{"compound": "Li2PuCl6", "space_group": "P42/mnm", "method": "r²SCAN+U", "cell volume per atom [Å³/atom]": 24.2}
{"compound": "SrAs2P", "space_group": "C2/m", "method": "DFT-r2SCAN", "CIE L*": 68, "a* (CIELAB colour)": -1, "b* value": -1, "CIE 1976 a,b chroma": 2}
{"compound": "Y2CoIr4P3", "space_group": "P-4m2", "method": "DFT-r2SCAN", "Vzz(Y) [×10²¹ V/m²]": -2.83, "EFG asymmetry (Y)": 0.19, "Vzz(Co) [×10²¹ V/m²]": 5.83, "EFG asymmetry (Co)": 0.00, "Co quadrupolar coupling constant CQ (absolute value) [MHz]": 59.2, "highest nuclear quadrupole resonance frequency of cobalt [MHz]": 12.7}
{"compound": "Li2Pb3Br8", "space_group": "C2/m", "method": "r²SCAN+rVV10 shifted to the HSE06 gap", "E_onset (direct absorption, α = 1/μm) [eV]": 4.05, "computed absorption edge offset above Eg [eV]": 0.31, "E_onset (direct absorption, α = 10/μm) [eV]": 4.50, "linear absorption coefficient (direct transitions, 589 nm) [per μm]": 0.00, "ideal solar cell efficiency for a 0.5 μm thick absorber with direct absorption only [%]": 0.0}
{"compound": "LuNa3At6", "space_group": "C2", "method": "r²SCAN+rVV10", "Vzz(Lu) [×10²¹ V/m²]": -2.65, "EFG asymmetry (Lu)": 0.78, "Lu quadrupolar coupling constant CQ (absolute value) [MHz]": 223, "highest nuclear quadrupole resonance frequency of lutetium [MHz]": 44.7}
{"compound": "ZnCu5", "space_group": "Amm2", "method": "DFT-r2SCAN", "imaginary part of the dielectric constant due to interband transitions at 3 eV": 6.5, "imaginary part of the dielectric constant due to interband transitions at 5 eV": 6.7}
{"compound": "Ru2Sb2O7", "space_group": "Fd-3m", "method": "r²SCAN with spin–orbit coupling", "r2SCAN-calculated gap including spin-orbit effects [eV]": 0.35}
{"compound": "SnAu3La2", "space_group": "Pmm2", "method": "DFT-r2SCAN", "closest Au–Sn contact distance [Å]": 2.74, "nearest-neighbour spacing d(Au–Au) [Å]": 2.78, "closest La–Au contact distance [Å]": 3.25}
{"compound": "NpRb2Cl4F2", "space_group": "C2/m", "method": "r²SCAN+rVV10", "300 K effective density of valence-band states NV [cm⁻³]": 1.6e+21, "energy separation to the next valence band of the same spin [eV]": 0.00, "energy offset to the valence-band maximum of the other spin channel [eV]": 1.36}
{"compound": "PdW4V5", "space_group": "P4/mmm", "method": "DFT-r2SCAN", "second-order elastic constant C11 [GPa]": 370, "second-order elastic constant C12 [GPa]": 190, "second-order elastic constant C13 [GPa]": 165, "second-order elastic constant C33 [GPa]": 352, "second-order elastic constant C44 [GPa]": 61.8, "second-order elastic constant C66 [GPa]": 55.4}
{"compound": "Gd2O2Se", "space_group": "P-3m1", "method": "DFT-r2SCAN", "mean local plus induced spin moment per Gd atom [μB]": 7}
{"compound": "BiNF3", "space_group": "C2/c", "method": "DFT-r2SCAN", "computed smallest direct band-gap energy Eg,dir [eV]": 5.68, "computed electronic band gap Eg with SOC included [eV]": 4.96}
{"compound": "SrCaAuBi", "space_group": "F-43m", "method": "r²SCAN+rVV10", "⟨q_Bader⟩(Sr) [e]": 1.37, "⟨q_Bader⟩(Ca) [e]": 1.41, "⟨q_Bader⟩(Au) [e]": -1.22, "⟨q_Bader⟩(Bi) [e]": -1.55}
{"compound": "AgAu6Sb", "space_group": "Fmmm", "method": "DFT-r2SCAN", "plasma frequency [eV]": 5.97, "root mean square (RMS) electron velocity on the Fermi surface [×10⁵ m/s]": 10.0, "ρ0 × λ [×10⁻¹⁶ Ω m²]": 14.3, "smallest principal plasma frequency [eV]": 5.36, "maximum Drude plasma frequency [eV]": 6.39, "ρ × λ (best axis) [×10⁻¹⁶ Ω m²]": 12.0}
{"compound": "SrIn", "space_group": "Pmma", "method": "DFT-r2SCAN", "imaginary part of the dielectric constant due to interband transitions at 0.5 eV": 18, "imaginary part of the dielectric constant due to interband transitions at 0.75 eV": 48, "imaginary part of the dielectric constant due to interband transitions at 1 eV": 31, "imaginary part of the dielectric constant due to interband transitions at 1.25 eV": 26, "imaginary part of the dielectric constant due to interband transitions at 1.5 eV": 18, "imaginary part of the dielectric constant due to interband transitions at 2 eV": 15}
{"compound": "AgMgGaSe3", "space_group": "Cm", "method": "r²SCAN+rVV10", "average atomic basin volume of silver from Bader analysis [Å^3]": 23.5, "average atomic basin volume of magnesium from Bader analysis [Å^3]": 6.8, "average atomic basin volume of gallium from Bader analysis [Å^3]": 14.8, "average atomic basin volume of selenium from Bader analysis [Å^3]": 35.1}
{"compound": "Cu3NiLa4", "space_group": "Pm", "method": "DFT-r2SCAN", "ħω_p (intraband, unscreened) [eV]": 3.01, "smallest eigenvalue of the unscreened plasma frequency tensor [eV]": 2.85, "lowest plasmon excitation energy [eV]": 11.40, "plasmonic figure of merit −ε′/ε″ at 633 nm": 0.45, "solar absorptance of an opaque sample [%]": 38, "daylight transmittance of a 10 nm film [%]": 27}
{"compound": "CuLaAsO", "space_group": "P4/nmm", "method": "DFT-r2SCAN", "La 5d electron count per atom (filled states)": 1.4, "centroid of the occupied La 5d PDOS (EF = 0) [eV]": -3.83, "La 4f electron count per atom (filled states)": 0.2, "centroid of the occupied La 4f PDOS (EF = 0) [eV]": -2.80, "Cu 3d electron count per atom (filled states)": 9.7, "centroid of the occupied Cu 3d PDOS (EF = 0) [eV]": -3.15}
{"compound": "WPt9Al2", "space_group": "P4/mmm", "method": "DFT-r2SCAN", "ρλ along the worst axis [×10⁻¹⁶ Ω m²]": 47.0}
{"compound": "AuHgAg2I6", "space_group": "P1", "method": "r²SCAN+rVV10", "closest Au–I contact distance [Å]": 2.68, "closest Hg–I contact distance [Å]": 2.68, "closest Ag–I contact distance [Å]": 2.77}
{"compound": "C2H3CdCl2N3S", "space_group": "P2_1/c", "method": "r²SCAN+rVV10", "H 1s electron count per atom (filled states)": 0.5, "band center ε_1s − E_VBM of occupied H states [eV]": -7.44, "S 3p electron count per atom (filled states)": 3.7, "band center ε_3p − E_VBM of occupied S states [eV]": -3.60, "Cl 3p electron count per atom (filled states)": 5.7, "band center ε_3p − E_VBM of occupied Cl states [eV]": -1.64}
{"compound": "CrGdTeO6", "space_group": "P-31c", "method": "DFT-HSE06", "maximum absolute site-projected moment within Gd spheres [μB]": 6.89, "maximum absolute site-projected moment within Cr spheres [μB]": 2.45}
{"compound": "HfCuCsTe3", "space_group": "P2_1/m", "method": "r²SCAN+rVV10", "computed direct band gap with SOC [eV]": 0.15}
{"compound": "MgK4Cl6", "space_group": "R-3c", "method": "DFT-HSE06", "computed bandgap energy [eV]": 6.49}